Compound & Symmetry & Case & Functional & Volume [Å³/atom] \\
\hline
Sc$_2$In & P6$_3$/mmc & (10$\bar{1}$0) plane strained biaxially by -2.4% & WC & 21.8 \\
CoPt$_2$Cu$_2$ & R3m & under uniaxial strain of -1.5% in the [11$\bar{2}$0] direction & PET-OMat-S (machine-learned potential) & 13.4 \\
KVOTe & Pmm2 & - & PBEsol & 25.3 \\
TaTi$_3$Si$_4$ & Pmmm & under uniaxial strain of -0.8% in the [100] direction & LDA & 14.2 \\